First-principles data

formula & symmetry & case & method & remark & result \\
\hline
the gas-phase reaction Ga(NMe2)3 + HF → GaF(NMe2)2 + HNMe2 & - & - & CCSD(T)//PBE0-D3(BJ) & not checked against measurements & reaction enthalpy at 298 K -54.7 kJ/mol \\
pristine Cu(111) & - & hexanethiol adsorbed, cell footprint 0.88 nm² & optB88-vdW//r2SCAN+rVV10 & not checked against measurements; crowded by its periodic images & molecular adsorption energy (negative if bound) -1.22 eV \\
Hf2Si & I4/mcm & randomly placed Si vacancies, 6.2 per 100 lattice sites, or 19% of the Si sites & LDA on PBEsol geometries & - & density of states at the Fermi level 0.54 states/(eV atom) \\
substitutional Zn on the Mo site in freestanding 2H-MoSe₂ monolayer & - & - & HSE06 & the spin is unsure; may be a broken-symmetry spin state; such sites, shapes and spins missed their lab check & net spin moment (charge -2) 2 μB \\